Calculated properties

[r2SCAN] SrCu2Sn2 (C2/m), -1% strain applied along the [001] axis: longest distance from Sr to its first shell of neighbours = 3.895 Å, mean transverse strain = 0.309 %